Simulation summary

With PBEsol, we obtain for Hf0.5Zr0.5O2:Sr,Ta (6.25 and 12.5 cat%, respectively) in the monoclinic P21/c phase (relaxed lattice parameters and positions (zero stress), one Hf13Zr13Ta4Sr2O64 SQS, no configurational averaging) (remark: not checked against measurements) a one third of the trace of the optical dielectric tensor of 5.18.

With r2SCAN+rVV10, we obtain for Tm-doped polar orthorhombic HfO2 (Pca2₁) with Tm on 6.25% of cation sites and charge-compensating vacancies on 1.56% of O sites (relaxed lattice parameters and positions (zero stress), one Hf30Tm2O63 SQS, no configurational averaging) (remark: not checked against measurements) a one third of the trace of the optical dielectric tensor of 4.67.

With PBEsol, we obtain for monoclinic (P21/c) ZrO2 with La on 6.25% of the cation sites, Sc on 6.25% of the cation sites and compensating vacancies on 3.12% of the O sites (stress-free, one quasi-random Zr28La2Sc2O62 cell) (remark: not checked against measurements) a one third of the trace of the optical dielectric tensor of 5.19.

With r²SCAN, we obtain for Li-substituted m-phase HfO2 (P21/c) with a Li cation fraction of 6.25% and a compensating O-vacancy fraction of 4.69% (relaxed lattice parameters and positions (zero stress), one Hf30Li2O61 SQS, no configurational averaging) (remark: not checked against measurements) a one third of the trace of the optical dielectric tensor of 4.37.